| Formula | Case | Method | Remark | Adsorbed-product state energy with respect to the isolated reactants [eV] |
|---|---|---|---|---|
| α-cristobalite SiO2(101) with 4.9 Cl per nm² | reaction Cl* + Hf(NEtMe)4 → NEtMe* + HfCl(NEtMe)3 (Hf(NEtMe)4 = tetrakis(ethylmethylamido)hafnium), 1.63 nm² cell | rev-vdW-DF2//r2SCAN+rVV10 | not checked against measurements; the gaseous product is hardly bound there | -0.22 |